Task: estimate the r²SCAN result for an interstitial oxygen atom (O_i) in zirconium [P6_3/mmc] (H2O/H2 atmosphere at 1 bar per gas, in the absence of compound formation) (remark: this method missed its lab check on heats of solution; beyond the dilute limit, so only a formal value).
Answer: log10 of the oxygen solubility (atoms per host atom) at 100 °C 48.4, log10 of the oxygen solubility (atoms per host atom) at 400 °C 26.0 and log10 of the oxygen solubility (atoms per host atom) at 800 °C 15.7

Task: estimate the r²SCAN result for an interstitial oxygen atom (O_i) in dinickel silicide [Pnma] (H2O/H2 atmosphere at 1 bar per gas, in the absence of compound formation) (remark: not checked against measurements).
Answer: log10 of the oxygen solubility (atoms per host atom) at 100 °C -34.3, log10 of the oxygen solubility (atoms per host atom) at 400 °C -20.0 and log10 of the oxygen solubility (atoms per host atom) at 800 °C -13.2

Q: What does PBEsol on rescaled r²SCAN geometries give for an interstitial oxygen atom (O_i) in tantalum carbide [Fm-3m] (at 1 bar O2, assuming no compound formation) (remark: not checked against measurements)?
A: The log10 of the oxygen solubility (atoms per host atom) at 100 °C is -33.9, the log10 of the oxygen solubility (atoms per host atom) at 400 °C is -20.8 and the log10 of the oxygen solubility (atoms per host atom) at 800 °C is -14.6.

Task: estimate the r²SCAN+rVV10 on rescaled r²SCAN geometries result for an interstitial oxygen atom (O_i) in niobium [Im-3m] (at 1 bar O2, assuming no compound formation) (remark: the same calculation in r2SCAN missed its lab check on heats of solution; beyond the dilute limit, so only a formal value).
Answer: log10 of the oxygen solubility (atoms per host atom) at 100 °C 55.7, log10 of the oxygen solubility (atoms per host atom) at 400 °C 29.0 and log10 of the oxygen solubility (atoms per host atom) at 800 °C 16.7